According to GGA-PBEsol, a neutral strontium-site vacancy in Sr2MgB2S6 (C2/m) (33-site supercell) has a mean outward shift of the defect site's first shell of neighbours of 0.143 Å and a largest shift of a host atom of 1.057 Å.
At the r²SCAN level, neutral antisite magnesium on the tin sublattice in L12 Mg3Sn (32-site supercell) shows a mean outward shift of the defect site's first shell of neighbours of 0.015 Å and a largest shift of a host atom of 0.019 Å.
According to GGA-PBEsol, neutral antisite bismuth on the antimony sublattice in In3SbBi2 (P3m1) (24-site supercell) has a mean outward shift of the defect site's first shell of neighbours of 0.051 Å and a largest shift of a host atom of 0.065 Å.
At the GGA-PBEsol level, a neutral aluminum-site vacancy in perovskite Ti3AlC (35-site supercell) shows a mean outward shift of the defect site's first shell of neighbours of 0.038 Å and a largest shift of a host atom of 0.071 Å.
At the GGA-PBE level, a neutral gallium-site vacancy in ordered In0.5Ga0.5N (Pmc21) (32-site supercell) shows a mean outward shift of the defect site's first shell of neighbours of 0.273 Å and a largest shift of a host atom of 0.319 Å.
At the GGA-PBE level, a neutral antimony-site vacancy (site 2 of 3) in BiSb3Te6 (Cm) (30-site supercell) shows a mean outward shift of the defect site's first shell of neighbours of 0.069 Å and a largest shift of a host atom of 0.593 Å.
According to GGA-PBEsol, neutral antisite ruthenium on the aluminum sublattice in RuCuAl4 (P4/mmm) (24-site supercell) has a mean outward shift of the defect site's first shell of neighbours of -0.162 Å and a largest shift of a host atom of 0.557 Å.
At the GGA-PBEsol level, neutral antisite arsenic on the phosphorus sublattice in ordered AlAs0.5P0.5 (P-4m2) (32-site supercell) shows a mean outward shift of the defect site's first shell of neighbours of 0.064 Å and a largest shift of a host atom of 0.064 Å.
At the GGA-PBEsol level, a neutral aluminum-site vacancy (11-fold site) in Pt2Al3 (P-3m1) (30-site supercell) shows a mean outward shift of the defect site's first shell of neighbours of -0.044 Å and a largest shift of a host atom of 0.167 Å.
At the GGA-PBEsol level, a neutral titanium-site vacancy (site 3 of 3) in HfTi2N3 (P-3m1) (48-site supercell) shows a mean outward shift of the defect site's first shell of neighbours of 0.074 Å and a largest shift of a host atom of 0.089 Å.
According to PBE+D3(BJ), a neutral molybdenum-site vacancy in TaMoS3Te (P3m1) (24-site supercell) has a mean outward shift of the defect site's first shell of neighbours of 0.019 Å and a largest shift of a host atom of 0.088 Å.
According to GGA-PBEsol, neutral antisite mercury on the selenium sublattice in Cd2HgSeTe2 (P3m1) (24-site supercell) has a mean outward shift of the defect site's first shell of neighbours of 0.155 Å and a largest shift of a host atom of 0.302 Å.
At the r2SCAN+rVV10 level, a neutral Mo-on-Se antisite (next to 2 Mo and 1 Ti) in TiMo3S4Se4 (Pmm2) (24-atom cell) shows a mean outward shift of the defect site's first shell of neighbours of 0.015 Å and a largest shift of a host atom of 0.126 Å.
According to r²SCAN, a neutral Sb vacancy (site 2 of 3) in La2MnSb4 (P-4m2) (28-atom cell) has a mean outward shift of the defect site's first shell of neighbours of -0.016 Å and a largest shift of a host atom of 0.059 Å.
At the PBE+D3(BJ) level, a neutral tellurium-site vacancy in 1T-IrTe2 (27-site supercell) shows a mean outward shift of the defect site's first shell of neighbours of 0.054 Å and a largest shift of a host atom of 0.059 Å.
According to r²SCAN, a neutral Sc vacancy in rock-salt ScN (Fm-3m) (32-atom cell) has a mean outward shift of the defect site's first shell of neighbours of 0.128 Å and a largest shift of a host atom of 0.128 Å.
At the r²SCAN level, a neutral zinc-site vacancy in LiZn3 (P63/mmc) (24-site supercell) shows a mean outward shift of the defect site's first shell of neighbours of -0.013 Å and a largest shift of a host atom of 0.135 Å.
According to r²SCAN, a neutral Li vacancy (site 1 of 2) in Li2CuMoWO8 (P1) (26-atom cell) has a mean outward shift of the defect site's first shell of neighbours of 0.089 Å and a largest shift of a host atom of 0.135 Å.
At the GGA-PBE level, neutral antisite germanium on the silicon sublattice (site 1 of 3) in ordered Ge0.625Si0.375 (P3m1) (32-site supercell) shows a mean outward shift of the defect site's first shell of neighbours of 0.038 Å and a largest shift of a host atom of 0.047 Å.
According to GGA-PBE, a neutral oxygen-site vacancy in ZnO (36-site supercell) has a mean outward shift of the defect site's first shell of neighbours of -0.184 Å and a largest shift of a host atom of 0.216 Å.
At the r²SCAN level, neutral antisite aluminum on the phosphorus sublattice (site 2 of 2) in In3Al2P2As3 (Cm) (30-site supercell) shows a mean outward shift of the defect site's first shell of neighbours of 0.081 Å and a largest shift of a host atom of 0.200 Å.
At the GGA-PBE level, a neutral silicon-site vacancy in Ta2Si (I4/mcm) (24-site supercell) shows a mean outward shift of the defect site's first shell of neighbours of -0.065 Å and a largest shift of a host atom of 0.072 Å.
At the r²SCAN level, a neutral carbon-site vacancy (next to 3 Mo and 3 W) in TiWMoC2 (R3m) (35-site supercell) shows a mean outward shift of the defect site's first shell of neighbours of -0.056 Å and a largest shift of a host atom of 0.089 Å.
At the r²SCAN level, neutral antisite silver on the zinc sublattice in PtAgCuZn (Pmm2) (32-site supercell) shows a mean outward shift of the defect site's first shell of neighbours of 0.032 Å and a largest shift of a host atom of 0.150 Å.
At the r²SCAN level, a neutral carbon-site vacancy in smithsonite (ZnCO3) (40-site supercell) shows a mean outward shift of the defect site's first shell of neighbours of -0.004 Å and a largest shift of a host atom of 0.047 Å.
At the GGA-PBEsol level, a neutral Au-on-Cu antisite in CuAuSn (I4/mmm) (30-atom cell) shows a mean outward shift of the defect site's first shell of neighbours of 0.054 Å and a largest shift of a host atom of 0.136 Å.
At the GGA-PBEsol level, a neutral magnesium-site vacancy (site 2 of 6) in Mg6S3SeTe2 (Pmm2) (24-site supercell) shows a mean outward shift of the defect site's first shell of neighbours of -0.034 Å and a largest shift of a host atom of 0.236 Å.
At the GGA-PBE level, a neutral potassium-site vacancy in layered perovskite K2NiF4 (28-site supercell) shows a mean outward shift of the defect site's first shell of neighbours of 0.097 Å and a largest shift of a host atom of 0.164 Å.
At the rev-vdW-DF2 level, a neutral Se vacancy (site 1 of 4) in W3MoSe8 (P-6m2) (36-atom cell) shows a mean outward shift of the defect site's first shell of neighbours of -0.086 Å and a largest shift of a host atom of 0.095 Å.
At the r²SCAN level, a neutral gallium-site vacancy (next to 4 P) in Ga4Al2P5N (C2) (36-site supercell) shows a mean outward shift of the defect site's first shell of neighbours of -0.144 Å and a largest shift of a host atom of 0.320 Å.
According to rev-vdW-DF2, a neutral selenium-site vacancy (next to 3 Sb) in GeBiSbSe4 (R3m) (28-site supercell) has a mean outward shift of the defect site's first shell of neighbours of -0.096 Å and a largest shift of a host atom of 0.131 Å.
At the GGA-PBE level, a neutral Ga-on-In antisite (site 3 of 4) in In4GaP5 (Cm) (30-atom cell) shows a mean outward shift of the defect site's first shell of neighbours of -0.138 Å and a largest shift of a host atom of 0.142 Å.